First-principles data

- fcc tin: PBEsol (remark: doubtful) density of states within about 0.4 eV of the Fermi energy 0.463 states/eV per atom
- Sc2MnRu2Sn in C2/m: HSE06 density of states within about 0.4 eV of the Fermi energy 0.223 states/eV per atom, degree of spin polarisation around EF 15.45 %, maximum atom-resolved spin moment 4.171 Bohr magnetons, alloy formation enthalpy from the P-3m1 parent compounds Sc2Ru3Sn and Sc2Mn3Sn -49.68 meV/atom
- Ta2TiSnS8 in P-1, triclinic: r2SCAN+D3(BJ) density of states within about 0.4 eV of the Fermi energy 0.410 states/eV per atom, highest phonon frequency at q = 0 for the cell used in the calculation 355.1 cm⁻¹
- HfZrAsN in R3m: r²SCAN density of states within about 0.4 eV of the Fermi energy 0.114 states/eV per atom, highest phonon frequency at q = 0 for the cell used in the calculation 474.1 cm⁻¹
- Hf4Al2SiGe3 in Cm: SOGGA density of states within about 0.4 eV of the Fermi energy 0.385 states/eV per atom, alloy formation enthalpy from the Immm parent compounds Hf2AlSi2 and Hf2AlGe2 3.237 meV/atom
- Zr4CoNi in I422: mBEEF density of states within about 0.4 eV of the Fermi energy 1.118 states/eV per atom
- YTi2AlC in P4/mmm: SCAN+rVV10 density of states within about 0.4 eV of the Fermi energy 0.725 states/eV per atom
- WTe3Se8 in R-3m, rhombohedral: r2SCAN+rVV10 density of states within about 0.4 eV of the Fermi energy 0.352 states/eV per atom
- PdNi2Cd3 in P4/mmm, tetragonal: PBEsol density of states within about 0.4 eV of the Fermi energy 0.428 states/eV per atom, highest phonon frequency at q = 0 for the cell used in the calculation 210.9 cm⁻¹
- Ag3Ga3S3Te2Se in P31m, trigonal, in the unit cell of In3Ga3S3Te2Se: r2SCAN+D3(BJ) density of states within about 0.4 eV of the Fermi energy 0.463 states/eV per atom
- B1 yttrium monosulfide: mBEEF density of states within about 0.4 eV of the Fermi energy 0.434 states/eV per atom
- Ti3Ni2In in P4/mmm, tetragonal: LDA density of states within about 0.4 eV of the Fermi energy 1.159 states/eV per atom